{"compound": "NiAg8In5", "space_group": "Pm", "system": "neutral In vacancy (site 5 of 5), 28-atom cell", "method": "HSE06", "near-Fermi-level density of states (DOS, window half-width ≈ 0.4 eV) [states/eV per atom]": 0.288}
{"compound": "Al3PtTi2", "space_group": "No. 194", "method": "BLYP", "theoretical band-gap energy [eV]": 0.00}
{"compound": "V2PtTe6", "system": "neutral Pt-on-vanadium antisite defect in a sheet, 27-atom simulation cell", "method": "r2SCAN+D3(BJ)", "remark": "doubtful", "E_vac − EF [eV]": 4.92}
{"compound": "half-Heusler ZrPdGe", "space_group": "F-43m", "system": "(110) surface, 8.6 Å film", "method": "HISS", "IP [eV]": 4.11}
{"compound": "Co6PdNi", "space_group": "P3m1", "system": "(11-20) surface, 3.8 Å film", "method": "HSE06", "remark": "doubtful: the run may have ended in a false, metastable or unconverged electronic or spin state", "net spin moment [Bohr magnetons per atom]": 1.75}
{"compound": "ScLa2Ge2", "space_group": "No. 127", "system": "neutral La self-interstitial, 30-atom supercell, elemental reference states", "method": "LDA", "remark": "doubtful: it includes the strain energy of another functional's geometry", "energy of formation [eV]": 2.48}
{"compound": "Ti5GeSb2(101) surface", "space_group": "No. 140", "system": "6.9 Å thick layer", "method": "HSE06", "remark": "doubtful: it includes the strain energy of another functional's geometry", "surface formation energy [J m⁻²]": 1.63}
{"compound": "Sn4CdTe5", "space_group": "No. 139", "system": "neutral Cd-on-Te antisite defect (next to 4 Cd and 2 Sn), 50-atom supercell, elemental reference states", "method": "PBEsol", "energy of formation [eV]": 1.61}